DFT results

Task: estimate the rev-vdW-DF2 result for the band of the bend of SiH bonded to three Ge (mixed with the bend of SiH bonded to two Ge and Si; 2 modes per cell) at the reacting site before the step Si-H* + Hf(NMe2)4 → Si-Hf(NMe2)3* + HNMe2 on H/Si$_{0.5}$Ge$_{0.5}$(100)-(2×1) with two H per dimer (one on each atom) (1.2 nm² per periodic cell) (remark: one random arrangement of the alloy).
Answer: harmonic vibrational frequency (intensity-weighted average) 574 cm-1

Q: What does rev-vdW-DF2 give for the band of the rock of CH3 bonded to N (mixed with the antisymmetric Si-O stretch of O bonded to two Si; the 3rd highest in wavenumber of 6 such; 6 modes per cell) at the reacting site after the step O-H* + SiMe2(NMe2)2 → O-SiMe(NMe2)2* + CH4 on a-SiO$_2$ with 4.1 surface OH sites per nm² (1.5 nm² per periodic cell) (remark: such values missed their lab check in r2SCAN+rVV10; one small patch, and a learned potential made the glass; the product may have lower forms)?
A: The harmonic vibrational frequency (intensity-weighted average) is 1123 cm-1.